BN (space group P6̄m2), ultrathin sheet, 1L
functional: rVV10
IP: 5.85 eV

BaSb₂O₆(112̄0) surface (space group P3̄1m), d_slab = 10.8 Å
functional: PBE0@PBE
IP: 8.75 eV